Calculated properties

Crystal & Symmetry & Functional & Remark & Result \\
\hline
monoclinic Mg$_{2}$CdO$_{3}$ & Cc & r²SCAN & signs depend on the cell's orientation & electrons' part of the Pockels coefficient (r33) -1.94 pm/V; electrons' part of the Pockels coefficient (r11) 0.74 pm/V; electrons' part of the Pockels coefficient (r62) -0.81 pm/V; electrons' part of the Pockels coefficient (r21) -0.81 pm/V; electrons' part of the Pockels coefficient (r13) 0.33 pm/V; electrons' part of the Pockels coefficient (r23) 0.35 pm/V \\
monoclinic chromium tetraphosphide (CrP$_{4}$) & C2/c & r²SCAN & - & mean phonon frequency (Cr) 265 cm-1; mean phonon frequency (P) 335 cm-1 \\